First-principles data

| Crystal | System | Method | Remark | Result |
|---|---|---|---|---|
| InGaZnO4 (R3m) with I on 2.78% of the O sites (1.4×10²¹ cm⁻³) | crystal with Ga and Zn in separate layers, periodic array of neutral dopants, site beside 1 Ga and 3 Zn, at the undoped r2SCAN lattice, no spin-orbit coupling | HSE06 on r2SCAN geometries | not checked against measurements | shift of the conduction band edge on doping (aligned at the host's cores) -0.150 eV; spectral weight kept by the conduction band edge 94 %; share of the conduction band edge on I 1.3 % |
| bulk AlP (F-43m) in which 1.56% of the phosphorus sites are occupied by germanium (impurity density 3.8×10²⁰ cm⁻³) | ordered doping, neutral 3m-symmetry centers, lattice parameters constrained to undoped r2SCAN values, excluding spin-orbit coupling | TASK on r2SCAN geometries | not checked against measurements; another form is close in energy, and other methods may prefer it | shift of the conduction band edge on doping (aligned at the host's cores) 0.009 eV; spectral weight kept by the conduction band edge 100 %; share of the conduction band edge on Ge 0.6 %; spin splitting of the conduction band edge (minority minus majority) 0.006 eV |
| 4H-SiC (P63mc) with Tl on 1.56% of the Si sites (7.6×10²⁰ cm⁻³) | periodic array of neutral dopants, site beside 4 C (hexagonal), at the undoped r2SCAN lattice, site symmetry 3m, no spin-orbit coupling | r2SCAN | not checked against measurements; another form is close in energy, and other methods may prefer it; its carriers are neither clearly free nor bound | shift of the conduction band edge on doping (aligned at the host's cores) 0.064 eV; spectral weight kept by the conduction band edge 97 %; share of the conduction band edge on Tl 0.8 %; spin splitting of the conduction band edge (minority minus majority) 0.007 eV |
| InGaZnO4 (R3m) with Ti on 25% of the Zn sites (3.1×10²¹ cm⁻³) | crystal with Ga and Zn in separate layers, periodic array of neutral dopants, at the undoped r2SCAN lattice, site symmetry m, no spin-orbit coupling | LAK on r2SCAN geometries | not checked against measurements; another form is close in energy, and other methods may prefer it | shift of the conduction band edge on doping (aligned at the host's cores) 0.033 eV; spectral weight kept by the conduction band edge 97 %; share of the conduction band edge on Ti 1.2 %; spin splitting of the conduction band edge (minority minus majority) 0.022 eV |
| AlAs (F-43m) with Ge on 1.56% of the As sites (3.4×10²⁰ cm⁻³) | periodic array of neutral dopants, at the undoped r2SCAN lattice, no spin-orbit coupling | LAK on r2SCAN geometries | not checked against measurements; its carriers are neither clearly free nor bound | shift of the conduction band edge on doping (aligned at the host's cores) 0.020 eV; spectral weight kept by the conduction band edge 100 %; share of the conduction band edge on Ge 0.5 %; spin splitting of the conduction band edge (minority minus majority) 0.000 eV |
| P-doped GaN (P63mc, 6.25% of N sites substituted, 2.7×10²¹ cm⁻³) | periodically repeated neutral dopants, lattice constants fixed at the undoped r2SCAN values, no SOC | r2SCAN | not checked against measurements | shift of the conduction band edge on doping (aligned at the host's cores) 0.093 eV; spectral weight kept by the conduction band edge 88 %; share of the conduction band edge on P 1.1 % |
| 4H polytype of SiC (P6₃mc) with zinc substituted for 6.25% of its silicon atoms (3.0×10²¹ dopants per cm³) | charge-neutral periodic doping, hexagonal site bonded to 4 carbon atoms, cell fixed to the undoped r2SCAN lattice, dopant site symmetry 3m, no spin-orbit interaction | TASK on r2SCAN geometries | not checked against measurements; another form is close in energy, and other methods may prefer it; its carriers are neither clearly free nor bound | shift of the conduction band edge on doping (aligned at the host's cores) 0.297 eV; spectral weight kept by the conduction band edge 92 %; share of the conduction band edge on Zn 2.5 %; spin splitting of the conduction band edge (minority minus majority) 0.013 eV |
| R3m γ-InSe with 3.12% N_Se (N concentration 5.3×10²⁰ cm⁻³) | bulk layered structure, periodic neutral dopants, site beside 3 In in the upper half of the layer (along z), host r2SCAN+rVV10 lattice, Wyckoff site symmetry 3m, SOC off | r2SCAN on r2SCAN+rVV10 geometries | not checked against measurements; another form is close in energy, and other methods may prefer it; its carriers are neither clearly free nor bound | shift of the conduction band edge on doping (aligned at the host's cores) -0.063 eV; spectral weight kept by the conduction band edge 97 %; share of the conduction band edge on N 1.4 %; spin splitting of the conduction band edge (minority minus majority) 0.024 eV |